{"formula": "B1 lead telluride", "case": "Te_{Pb} center", "xc": "r²SCAN+rVV10 with HSE06 band edges", "remark": "further charges may be stable", "E(+1/+2) - E_VBM [eV]": 0.49, "E_CBM - E(+1/+2) [eV]": 0.66, "E(-2/+1) - E_VBM [eV]": 0.57, "E_CBM - E(-2/+1) [eV]": 0.58}
{"formula": "bixbyite In2O3", "sg": "Ia-3", "case": "Mg on In's site next to Zn on In's site", "xc": "HSE06", "E(-2/0) - E_VBM [eV]": 1.73, "E_CBM - E(-2/0) [eV]": 0.88}
{"formula": "MgZnSe2", "sg": "I-42d, no. 122", "case": "Se_{Zn} center", "xc": "HSE06", "remark": "further charges may be stable", "E(+1/+2) - E_VBM [eV]": 0.34, "E_CBM - E(+1/+2) [eV]": 2.72, "E(0/+1) - E_VBM [eV]": 0.73, "E_CBM - E(0/+1) [eV]": 2.33, "E(-2/0) - E_VBM [eV]": 2.10, "E_CBM - E(-2/0) [eV]": 0.96}
{"formula": "magnesium germanium nitride (MgGeN2)", "sg": "Cm, no. 8", "case": "Co_{Mg} center, site 2a at 0 0 0", "xc": "r²SCAN with HSE06 band edges", "remark": "further charges may be stable", "E(0/+1) - E_VBM [eV]": 0.96, "E_CBM - E(0/+1) [eV]": 1.79}
{"formula": "orthorhombic calcium fluoride", "case": "H_{i} center", "xc": "HSE06", "E(-1/+1) - E_VBM [eV]": 6.49, "E_CBM - E(-1/+1) [eV]": 3.53}
{"formula": "apatite-type strontium fluorovanadate", "case": "La_{Sr} center, site 4f at 1/3 2/3 0.0", "xc": "HSE06", "remark": "further charges may be stable", "E(0/+1) - E_VBM [eV]": 4.93, "E_CBM - E(0/+1) [eV]": 0.73}
{"formula": "alpha-zinc pyrovanadate", "case": "Mn_{Zn} center", "xc": "r²SCAN with HSE06 band edges", "remark": "Its formation energy is below zero at every Fermi level, so either the crystal takes up this defect in bulk, or a competing phase that would limit it isn't listed", "E(+1/+2) - E_VBM [eV]": 0.98, "E_CBM - E(+1/+2) [eV]": 3.05, "E(0/+1) - E_VBM [eV]": 2.34, "E_CBM - E(0/+1) [eV]": 1.69}
{"formula": "BiCuW2O8", "sg": "P-1, no. 2", "case": "Cu_{Bi} center", "xc": "r²SCAN with HSE06 band edges", "remark": "further charges may be stable", "E(-2/-1) - E_VBM [eV]": 0.91, "E_CBM - E(-2/-1) [eV]": 1.45}
{"formula": "4H-SiC", "sg": "P63mc", "case": "P on C's site next to interstitial O", "xc": "HSE06", "remark": "P_C–O_i(+1) is lower with its parts further apart; at or just beyond a band edge in HSE06", "E(+1/+3) - E_VBM [eV]": -0.01, "E_CBM - E(+1/+3) [eV]": 3.15}
{"formula": "olivine-type Mg2GeS4", "case": "H_{i} center", "xc": "DD-RSH-CAM", "remark": "further charges may be stable", "E(-1/+1) - E_VBM [eV]": 2.77, "E_CBM - E(-1/+1) [eV]": 1.49}
{"formula": "triclinic bismuth niobate", "case": "V_{Nb} center, site 2i at 0.26 0.67 0.18", "xc": "r²SCAN with HSE06 band edges", "remark": "further charges may be stable", "E(-5/-1) - E_VBM [eV]": 1.37, "E_CBM - E(-5/-1) [eV]": 2.47}
{"formula": "monoclinic hafnium oxide", "sg": "P2_1/c, no. 14", "case": "Ba_{Hf}–F_{i} complex", "xc": "PBE0", "remark": "Ba_Hf–F_i can rearrange into a lower defect", "E(-1/0) - E_VBM [eV]": 1.33, "E(-3/-1) - E_VBM [eV]": 2.60}
{"formula": "Cu2GaAlTe4", "sg": "I-4, no. 82", "case": "F_{Te} center", "xc": "r²SCAN+rVV10 with HSE06 band edges", "E(0/+1) - E_VBM [eV]": 0.62, "E_CBM - E(0/+1) [eV]": 0.97, "E(-1/0) - E_VBM [eV]": 0.66, "E_CBM - E(-1/0) [eV]": 0.92}
{"formula": "CaY2S4", "sg": "Pnma, no. 62", "case": "V_{Ca} center", "xc": "HSE06", "remark": "further charges may be stable", "E(0/+2) - E_VBM [eV]": 0.64, "E_CBM - E(0/+2) [eV]": 1.82, "E(-2/0) - E_VBM [eV]": 0.66, "E_CBM - E(-2/0) [eV]": 1.81}
{"formula": "HZO (HfZrO4)", "sg": "Pc, no. 7", "case": "Al_{Hf}–V_{O} complex, an ordered alloy", "xc": "HSE06", "E(-3/-1) - E_VBM [eV]": 5.48, "E_CBM - E(-3/-1) [eV]": 0.10}
{"formula": "half-Heusler TaRuSb", "case": "Se_{Sb} center", "xc": "DD-RSH-CAM", "remark": "further charges may be stable", "E(0/+1) - E_VBM [eV]": 1.11, "E_CBM - E(0/+1) [eV]": 0.00}
{"formula": "LiGeBO4", "sg": "I-4, no. 82", "case": "V_{B} center", "xc": "r²SCAN with HSE06 band edges", "remark": "further charges may be stable", "E(+1/+3) - E_VBM [eV]": 0.31, "E_CBM - E(+1/+3) [eV]": 6.47, "E(0/+1) - E_VBM [eV]": 2.36, "E_CBM - E(0/+1) [eV]": 4.42, "E(-1/0) - E_VBM [eV]": 2.75, "E_CBM - E(-1/0) [eV]": 4.03}
{"formula": "AgBi3O2(PO4)2", "sg": "P1, no. 1", "case": "H_{i} center", "xc": "HSE06", "E(-1/+1) - E_VBM [eV]": 2.86, "E_CBM - E(-1/+1) [eV]": 0.86}
{"formula": "Hg2BeTe3", "sg": "Cmc21", "case": "Co on Hg's site", "xc": "HSE06", "E(-1/0) - E_VBM [eV]": 1.11, "E_CBM - E(-1/0) [eV]": 0.11}
{"formula": "strontium pyrovanadate (Sr2V2O7)", "sg": "C2/m, no. 12", "case": "Cl_{O} center, site 2c at 0 0 0.5", "xc": "r²SCAN with HSE06 band edges", "remark": "further charges may be stable", "E(0/+1) - E_VBM [eV]": 3.61, "E_CBM - E(0/+1) [eV]": 1.28}
{"formula": "Al4TiO8", "sg": "C2/m", "case": "V on Ti's site", "xc": "r²SCAN with HSE06 band edges", "E(0/+1) - E_VBM [eV]": 2.04, "E_CBM - E(0/+1) [eV]": 2.13, "E(-1/0) - E_VBM [eV]": 3.31, "E_CBM - E(-1/0) [eV]": 0.86}
{"formula": "double perovskite La2MgGeO6", "case": "H_{i} center", "xc": "HSE06", "E(-1/+1) - E_VBM [eV]": 4.11, "E_CBM - E(-1/+1) [eV]": 1.88}
{"formula": "aluminum thiophosphate (AlPS4)", "sg": "P-42c, no. 112", "case": "Be_{Al} center", "xc": "r²SCAN+rVV10 with HSE06 band edges", "remark": "further charges may be stable", "E(-1/0) - E_VBM [eV]": 1.13, "E_CBM - E(-1/0) [eV]": 2.60}
{"formula": "strontium dialuminate (SrAl4O7)", "sg": "C2/c, no. 15", "case": "Li_{Sr} center", "xc": "r²SCAN with HSE06 band edges", "remark": "further charges may be stable", "E(-1/0) - E_VBM [eV]": 1.67, "E_CBM - E(-1/0) [eV]": 3.87}